First-principles data

(0001)-oriented rhombohedral Hf$_4$Ir$_2$Pd$_2$Sn$_2$SbAs surface [R3m, no. 160] by r2SCAN => γ$_{surf}$ 1.74 J m⁻²
Ba2LaFe2O6F [P4/nmm] by r2SCAN+U => shear modulus G 58 GPa, Young's modulus (Y) 151 GPa
D024 ZrPd3 [P63/mmc] by r2SCAN => magnetic moment 0.00 μB per atom
orthorhombic Ti$_2$CrSi$_6$ [C222, no. 21] by r2SCAN => average volume per atom 13.2 A^3/atom
rhombohedral CaScS$_2$ [R-3m, no. 166] by PBEsol => formation energy -2.08 eV per atom
tetragonal SrPd$_2$As$_2$ [P4/nmm, no. 129] by r2SCAN => mass per unit volume 7.48 g cm⁻³, energy relative to the most stable decomposition products 8 meV atom⁻¹, energy of cohesion 3.98 eV per atom, N(E$_F$) 0.48 per eV per atom
CaHgSe2 [Pnnm] by r2SCAN => formation energy -1.28 eV per atom
rhombohedral Zn$_{16}$Sn$_{15}$TeO$_{48}$ [R3, no. 146] by r2SCANh => magnetic moment 0.00 μB per atom
(100)-oriented tetragonal PdAlTe$_2$ surface [I-42d, no. 122] by r2SCAN+rVV10 => γ$_{surf}$ 0.19 J m⁻²
(111)-oriented cubic HfNi$_4$Ga surface [F-43m, no. 216], slab: large by learned potential, on a structure that it relaxed and DFT didn't => ΔE_H* (MLFF energy and relaxation, not DFT-relaxed) -0.80 eV, ΔE_N* (MLFF energy and relaxation, not DFT-relaxed) -0.43 eV, ΔΔE_ads(H − N) with both relaxation and energies from a machine-learning interatomic potential and no DFT relaxation -0.37 eV
CdSe2 [Pbca], interstitial H by r2SCAN+rVV10, against HSE06's band edges => trap depth of the deepest defect level, relative to the nearest band edge 0.36 eV, donor ionization energy 0.95 eV, acceptor charge transition level referenced to the VBM 0.36 eV, formation energy of H_i⁺ at the VBM 1.15 eV
(100)-oriented triclinic Be$_8$Ge$_8$BiP$_{15}$ surface [P1, no. 1] by r2SCAN (remark: may be polar) => γ$_{surf}$ 1.04 J m⁻²
triclinic Li$_5$Ga$_{11}$Sb$_6$SiSe$_{12}$ [P1, no. 1] by HSE06 => calculated band gap 1.82 eV
trigonal NiZr$_4$Te$_8$ [P-3m1, no. 164] by r2SCAN => K$_0$ 42 GPa
Cs2W2O7 [P21/c] by r2SCAN+U+rVV10 => K$_0$ 58 GPa
tetragonal RuPt$_4$ [P4/nmm, no. 129] by r2SCAN => formation energy -0.01 eV per atom